{"compound": "SiH2ClF", "space_group": "#36", "method": "r2SCAN+rVV10", "nearest neighbours (Si–H) [Å]": 1.47, "nearest neighbours (Si–F) [Å]": 1.60, "nearest neighbours (Si–Cl) [Å]": 2.04}